altaite (lead(II) telluride), (001) surface plane, 9.6 Å thick film by r²SCAN → E_vac − E_CBM 3.6 eV; vs experimental value: PbTe (cubic, Fm-3m): electron affinity 4.6 eV (298 K)